First-principles data

## InGaAlSb3 (#44)
RPBE results
remark: doubtful: it includes the strain energy of another functional's geometry
energy relative to the Cm phase (form 1): 1.16 meV per atom